Calculated properties

When SiSe₂(010)/InP(100) is calculated with r²SCAN+rVV10 with HSE06 band edges, the valence band lineup (SiSe₂ measured from InP) is -1.86 eV and the conduction band lineup (SiSe₂ measured from InP) is -0.58 eV.
We ran r²SCAN+rVV10 on P63/mmc Dy(10-10) on P-3m1 La2O3(01-11) and found that its shortest interatomic distance across the interface is 2.16 Å and its interfacial dipole energy is 1.85 eV.
When Ba₃W₂O₉(011̄2)/CdCN₂(011̄2) is calculated with r²SCAN+rVV10 with HSE06 band edges, the valence band lineup (Ba₃W₂O₉ measured from CdCN₂) is -1.93 eV and the conduction band lineup (Ba₃W₂O₉ measured from CdCN₂) is -0.61 eV.
We ran r²SCAN+rVV10 on the PtTe/1L MoTe₂ contact and found that its unrelaxed work of adhesion is 0.343 J/m^2, its out-of-plane spacing between the 2D layer and the electrode is 3.58 Å, its WF of the contact is 4.773 eV and its vacuum level change (sheet-covered minus bare surface) is -0.123 eV.